Simulation summary

ordered Ga0.5Al0.5As (P3m1), +0.75% (0001) biaxial strain / PBEsol / effective mass of electrons: 0.07 m_e
WMoS3Se (Cm), -1% (100) biaxial strain / PBE+D3(BJ) (remark: doubtful) / effective mass of electrons: 0.52 m_e
Y3BiO4Se2 (Amm2) / r²SCAN+rVV10 / effective mass of electrons: 0.91 m_e
Mg3Cd4HgSe8 (Pm), +2% (010) biaxial strain / TPSS / effective mass of electrons: 0.12 m_e
WSeTe (P63mc), uniaxial strain ε = -1% along [11-20] / LDA (remark: doubtful) / effective mass of electrons: 0.42 m_e
YbMg2SbBi (P3m1), -2.25% uniaxial strain along [0001], other dimensions held / PBE / effective mass of electrons: 0.25 m_e
Na3V6N11 (P4bm), -3% strain along [100], no Poisson relaxation / r²SCAN+D3(BJ) / effective mass of electrons: 2.02 m_e
magnesium silicon nitride (R3m), lattice fixed to that of MgGeN2 / PBE+D3(BJ) / effective mass of electrons: 0.22 m_e
YScGaN3 (P3m1) / GLLB-SC / effective mass of electrons: 0.44 m_e
In3AlGa2P6 (P31m), +1% (0001) biaxial strain / PBEsol / effective mass of electrons: 0.14 m_e
GeSb2Se2Te2, sheet, +1.5% biaxial strain in its plane / RPBE / effective mass of electrons: 0.12 m_e
GeSi9 (Imm2), +2.25% shear strain between [100] and [001] / PBEsol (remark: doubtful: the gap is so narrow that the bands may be inverted) / effective mass of electrons: 0.28 m_e